* Rb4HI2Cl [#10]: r²SCAN+rVV10 formation energy -1.46 eV/atom
* Lu2Pd2Pb [#127]: r²SCAN formation energy -0.86 eV/atom
* NiPO4 [Cmcm]: r²SCAN+U formation energy -1.80 eV/atom
* Mg3Au2In [#26]: r²SCAN formation energy -0.46 eV/atom
* CsGd2Ag3Te5 [#63]: r²SCAN+rVV10 formation energy -1.04 eV/atom
* Na3YbTa4O12 [#6]: r²SCAN formation energy -2.97 eV/atom
* K2MnH5 [#123]: r²SCAN formation energy -0.21 eV/atom
* Zr3Rh2Si4 [#12]: r²SCAN formation energy -0.98 eV/atom
* LaMg2Zn3 [P6/mmm]: r²SCAN formation energy -0.23 eV/atom
* Li4HfIrO6 [#5]: r²SCAN formation energy -2.24 eV/atom
* NiSbO2Cl [#11]: r²SCAN+U+rVV10 formation energy -1.24 eV/atom
* Eu2Pd3Si [#166]: r²SCAN formation energy -0.79 eV/atom
* SrZn2SnSi [#107]: r²SCAN formation energy -0.33 eV/atom
* Nb2MoTe4Se2 [#160]: r²SCAN+rVV10 formation energy -0.54 eV/atom
* BaGa2Al2 [P4/nmm]: r²SCAN formation energy -0.42 eV/atom
* LaCeSiCl2 [P3m1]: r²SCAN+rVV10 formation energy -1.85 eV/atom
* Ti5Zn [P-62m]: r²SCAN formation energy -0.03 eV/atom
* Cu7Zn5 [#8]: r²SCAN formation energy -0.07 eV/atom
* HgZn2NpO6 [#2]: r²SCAN formation energy -1.90 eV/atom
* La3Cu3Ga [Cmcm]: r²SCAN formation energy -0.30 eV/atom
* ZrCoIn [#51]: r²SCAN formation energy -0.31 eV/atom
* Nb3Rh2Pt [#123]: r²SCAN formation energy -0.54 eV/atom
* Sc6MoSb2 [#189]: r²SCAN formation energy -0.60 eV/atom
* BaPdZnSb2 [P4/nmm]: r²SCAN+rVV10 formation energy -0.78 eV/atom